First-principles data

Compound	System	Functional	Result
gaseous Rh(chd)⁻	triplet, anion of: (1,3-cyclohexadiene)rhodium	ωB97X-D3(BJ)	Hirshfeld charge on the Rh atom -0.34 e; Hirshfeld charge on the 1,3-cyclohexadiene ligand -0.66 e; Hirshfeld spin population on the Rh atom 1.75; Hirshfeld spin population on the 1,3-cyclohexadiene ligand 0.25
gaseous RhMe(CO)2⁺	doublet, cation of: dicarbonyl(methyl)rhodium	ωB97X-D3(BJ)	Hirshfeld charge on the Rh atom 0.56 e; Hirshfeld charge on the methyl ligand 0.06 e; Hirshfeld charge on each carbonyl ligand 0.19 e; Hirshfeld spin population on the Rh atom 0.97; Hirshfeld spin population on the methyl ligand -0.01; Hirshfeld spin population on each carbonyl ligand 0.01